1. Au2 Sc1 Si2 Zr1 [P-6m2, #187]: DFT (r2SCAN) formation enthalpy -0.70 eV/atom
2. Li2 Mn1 Se2 [Ibam, #72]: r2SCAN+rVV10 formation enthalpy -1.17 eV/atom
3. PI5Cl3 [P-1]: r2SCAN+D4 formation enthalpy -0.35 eV/atom
4. Al1 O8 Rb1 Si3 [Cc, #9]: DFT (r2SCAN) formation enthalpy -3.02 eV/atom
5. Br6 Cs2 Na1 W1 [Fm-3m, #225]: r2SCAN+U formation enthalpy -1.49 eV/atom
6. F3 O1 Pa1 [Pnma, #62]: r2SCAN+rVV10 formation enthalpy -3.94 eV/atom
7. B1 Cs1 Li2 P2 [I4/mmm, #139]: DFT (r2SCAN) formation enthalpy -0.60 eV/atom
8. Ba1 La4 Sb4 Se1 [I4/mmm, #139]: DFT (r2SCAN) formation enthalpy -1.68 eV/atom
9. FeGa2S4 [P-3m1]: r2SCAN+rVV10 formation enthalpy -0.72 eV/atom
10. B2SO6 [I-42d]: DFT (PBE) formation enthalpy -1.76 eV/atom
11. Ba3 Ge4 Se1 [P-43m, #215]: r2SCAN+rVV10 formation enthalpy -0.92 eV/atom
12. Bi2 Lu1 Y1 [R-3m, #166]: DFT (r2SCAN) formation enthalpy -1.02 eV/atom
13. FeGa2O3(PO4) [Cm]: r2SCAN+U formation enthalpy -2.19 eV/atom
14. Au1 Ho2 [I4/mmm, #139]: DFT (r2SCAN) formation enthalpy -0.62 eV/atom
15. dirubidium tetrachlorochromate [I4/mmm, #139]: DFT (r2SCAN) formation enthalpy -1.93 eV/atom
16. F4 Pd1 Sr1 [P42/mmc, #131]: r2SCAN+rVV10 formation enthalpy -2.76 eV/atom
17. Lu1 Os1 Re2 Si2 [Amm2, #38]: DFT (r2SCAN) formation enthalpy -0.56 eV/atom
18. Cu1 Ge2 Mn1 Th1 [P4/nmm, #129]: DFT (r2SCAN) formation enthalpy -0.54 eV/atom
19. Fe3 Ni1 O6 [P1, #1]: r2SCAN+U formation enthalpy -1.47 eV/atom
20. Rb1 Sb1 Se3 [P-1, #2]: optB86b-vdW formation enthalpy -0.51 eV/atom
21. barium magnesium orthosilicate [P63, #173]: DFT (r2SCAN) formation enthalpy -3.16 eV/atom
22. V3ClF5 [Cmmm]: DFT (r2SCAN) formation enthalpy -2.80 eV/atom
23. In1 Pt2 Se3 [P-3m1, #164]: DFT (r2SCAN) formation enthalpy -0.52 eV/atom
24. vanadia [I41, #80]: DFT (PBE) formation enthalpy -2.31 eV/atom; vs measured: V2O5 (Pmmn): formation enthalpy -370.6 kcal/mol (298.15 K)
25. Hg1 Li3 [I4132, #214]: DFT (r2SCAN) formation enthalpy -0.21 eV/atom
26. C1 Mn2 Si1 Sm1 [Cmcm, #63]: DFT (PBE) formation enthalpy -0.45 eV/atom
27. magnesium metavanadate [I4/mmm, #139]: DFT (r2SCAN) formation enthalpy -2.62 eV/atom; vs measured: MgV2O6 (C2/m): formation enthalpy -2200.5 kJ/mol, or -2.5341 eV/atom (298 K)
28. Ni6 O11 V2 [R-3, #148]: r2SCAN+U formation enthalpy -1.51 eV/atom
29. Co3 Cs2 F12 [C2/m, #12]: r2SCAN+U formation enthalpy -2.31 eV/atom
30. KNa2In2Bi3 [Cmcm]: r2SCAN+rVV10 formation enthalpy -0.33 eV/atom
31. SrCu2Mn2S4 [P2/m]: DFT (r2SCAN) formation enthalpy -1.06 eV/atom
32. Be1 Os3 V2 [P-3m1, #164], without spin polarization: DFT (r2SCAN) formation enthalpy -0.38 eV/atom